{"formula": "GaZn2Hf2", "sg": "C2/m, No. 12", "xc": "r²SCAN", "average interband ε₂ between 800 and 2500 nm": 37}
{"formula": "Pd3RhCa2As4", "sg": "P-4m2, No. 115", "xc": "r²SCAN", "enthalpy of formation [eV atom⁻¹]": -0.77}
{"formula": "BiSn3Pt4Ca2", "sg": "P-4m2, No. 115", "xc": "r²SCAN", "ρλ figure of merit along the worst transport axis [×10⁻¹⁶ Ω m²]": 51.5}
{"formula": "NpPbTlCl6", "sg": "P-31c, No. 163", "xc": "r2SCAN+rVV10 shifted to the HSE06 gap", "long-wavelength refractive index": 1.80, "high-frequency dielectric constant ε_∞": 3.26, "index of refraction n for 589 nm light": 1.84, "zero-frequency electronic birefringence Δn(0)": 0.066, "birefringence at 589 nm": 0.074, "V-number": 32}
{"formula": "BaPt5Ga2", "sg": "Immm", "xc": "r²SCAN", "per-atom electron population of the occupied Ba(5p) states": 5.9, "E_F-referenced center of mass of the occupied Ba 5p partial DOS [eV]": -13.15, "per-atom electron population of the occupied Pt(5d) states": 9.1, "E_F-referenced center of mass of the occupied Pt 5d partial DOS [eV]": -3.17, "per-atom electron population of the occupied Ga(4s) states": 1.3, "E_F-referenced center of mass of the occupied Ga 4s partial DOS [eV]": -7.16}
{"formula": "K3Tl3CrBr8", "sg": "C2/m", "xc": "r2SCAN+U+rVV10", "⟨V_Bader⟩(K) [Å³]": 21.8, "⟨V_Bader⟩(Tl) [Å³]": 33.3, "⟨V_Bader⟩(Cr) [Å³]": 13.3, "⟨V_Bader⟩(Br) [Å³]": 40.3}
{"formula": "PaSiB", "sg": "P-6m2, No. 187", "xc": "r²SCAN", "theoretical band gap with SOC [eV]": 0.00}
{"formula": "FeNi6Pt", "sg": "P4/mmm", "xc": "r²SCAN", "saturation magnetisation μ_0M_s [T]": 1.00, "DOS spin polarization at E_F [%]": -70}
{"formula": "MoTlLiO4", "sg": "Cm, No. 8", "xc": "r²SCAN", "nearest-neighbour bond length d(Mo–O) [Å]": 1.76, "nearest-neighbour bond length d(Li–O) [Å]": 1.92, "nearest-neighbour bond length d(Tl–O) [Å]": 2.61}
{"formula": "Ga4Pt3ScLa2", "sg": "P-4m2, No. 115", "xc": "r²SCAN", "volume [Å³ per atom]": 20.4}
{"formula": "Cs2ZrP2O8", "sg": "P-3m1, No. 164", "xc": "r2SCAN shifted to the HSE06 gap", "direct absorption edge (α = 1 μm⁻¹) [eV]": 6.17, "theoretical E_onset − E_g [eV]": 0.18, "direct absorption edge (α = 10 μm⁻¹) [eV]": 6.36, "589 nm absorption coefficient due to k-conserving transitions [per μm]": 0.00, "η_max of an ideal 0.5 μm thick solar cell (direct transitions only) [%]": 0.0}
{"formula": "EuZrB2O6", "sg": "R-3, No. 148", "xc": "r²SCAN", "E above hull [meV/atom]": 0.0, "E_coh per atom [eV atom⁻¹]": 6.87, "ρ_calc [g/cm3]": 4.92}
{"formula": "CuNd2KS4", "sg": "Cmcm, No. 63", "xc": "r²SCAN", "V_zz(K) [×10²¹ V/m²]": 0.66, "quadrupole asymmetry parameter for potassium": 0.60, "K NQCC (absolute value) [MHz]": 0.960, "highest-frequency K NQR line [MHz]": 0.508, "V_zz(Cu) [×10²¹ V/m²]": -2.00, "quadrupole asymmetry parameter for copper": 0.87}
{"formula": "IrK3O3", "sg": "P6_3/mmc, No. 194", "xc": "r²SCAN", "E above hull [meV/atom]": 101, "E_coh per atom [eV atom⁻¹]": 3.84, "ρ_calc [g/cm3]": 3.95, "SOC-corrected formation energy [eV atom⁻¹]": -1.247}
{"formula": "Sc5Si3", "sg": "I4/mcm, No. 140", "xc": "r²SCAN", "shear elastic modulus [GPa]": 51.6, "Young's modulus E [GPa]": 130, "transverse contraction ratio": 0.26, "ρ_calc [g/cm3]": 3.28, "inverse volume compressibility [GPa]": 87.8, "universal elastic anisotropy index": 0.68, "observed": "Sc5Si3 (Mn5Si3 type, P63/mcm): density = 3.3 g/cm³"}
{"formula": "KCa2AcTe4", "sg": "P2/m", "xc": "r2SCAN+rVV10", "electron density-of-states effective mass [mₑ]": 0.67, "effective density of states in the conduction band at 300 K [cm^-3]": 1.4e+19, "energy separation to the next conduction band [eV]": 1.68, "hole effective mass [mₑ]": 0.72, "density-of-states mass m_d* for holes [mₑ]": 0.75, "hole effective density of states (Nv) at 300 K [cm^-3]": 1.6e+19}
{"formula": "Ru2YLaSi2", "sg": "P4mm, No. 99", "xc": "r²SCAN", "V_zz(Ru) [×10²¹ V/m²]": 5.13, "quadrupole asymmetry parameter for ruthenium": 0.47, "Ru NQCC (absolute value) [MHz]": 57.1, "highest-frequency Ru NQR line [MHz]": 16.5}
{"formula": "W3AgO9F", "sg": "Cc, No. 9", "xc": "r²SCAN", "per-atom electron population of the occupied F(2p) states": 5.6, "F 2p-band center vs. VBM (occupied states) [eV]": -4.13}
{"formula": "Ba6IrPd2Au", "sg": "R3", "xc": "r²SCAN", "total spin magnetization with SOC [μB per formula unit]": 0.53}
{"formula": "LaZn3Si", "sg": "I4mm", "xc": "r²SCAN", "bulk modulus B [GPa]": 85}
{"formula": "PuI4", "sg": "P-1", "xc": "r2SCAN+rVV10", "intralayer electron effective mass [mₑ]": 20, "electron density-of-states effective mass [mₑ]": 12, "effective density of states in the conduction band at 300 K [cm^-3]": 1e+21, "energy separation to the next conduction band of the same spin [eV]": 0.00, "hole effective mass [mₑ]": 2.1, "hole effective mass parallel to the layers [mₑ]": 1.5}
{"formula": "NpNaRb2S4", "sg": "P2/m, No. 10", "case": "237Np Mössbauer spectrum", "xc": "r2SCAN+rVV10", "Np IS vs. NpAl2 [mm/s]": -18}
{"formula": "Pt8SrBaB2", "sg": "P6/mmm, No. 191", "xc": "r²SCAN", "volume [Å³ per atom]": 17.1}
{"formula": "Mg5Zn", "sg": "P4/mmm", "xc": "r²SCAN", "nearest-neighbour bond length d(Mg–Zn) [Å]": 2.84, "shortest Mg–Mg bond length [Å]": 3.16}